First-principles data

Task: estimate the SevenNet-l3i5 (machine-learned potential) result for Hf2Ta3NbN6 (P-6m2) (remark: without LO-TO splitting).
Answer: highest optical phonon frequency at Γ 711 cm-1

Q: What does DFT (PBEsol) give for ordered Mg0.5Zn0.5O (R-3m)?
A: The a is 3.007 angstrom, the unit-cell parameter c is 14.62 angstrom, the mass per unit volume is 5.296 g/cm³, the average nearest-neighbor distance is 2.112 angstrom, the shortest center-to-vertex distance in the Mg coordination polyhedron is 2.104 angstrom and the first-shell Mg bond distance (max.) is 2.104 angstrom.